crystal & space group & theory & remark & alloy formation enthalpy from the P$\bar{4}$m2 parent compounds AgAl$_3$As$_2$Te$_2$ and AgAl$_3$P$_2$Te$_2$ [meV atom⁻¹] \\
\hline
AgAl3AsPTe2 & I212121 & DFT (LDA) & doubtful: it includes the strain energy of another functional's geometry & 0.489 \\